{"formula": "CuPt-ordered AsIn2P", "xc": "HSEsol", "calculated bandgap [eV]": 0.53}
{"formula": "Cs4IBr3", "sg": "Pm-3m", "xc": "PET-OMat-S (machine-learned potential)", "K_0 [GPa]": 9}
{"formula": "AlGa2InP4", "sg": "#39", "xc": "DFT (PBE)", "mean separation ⟨d⟩ between indium and its 4 closest neighbors [Å]": 2.553}
{"formula": "LaO3Y", "sg": "#156", "xc": "MACE-MPA-0+D3(BJ) (machine-learned potential)", "average volume per atom [A^3/atom]": 14.9}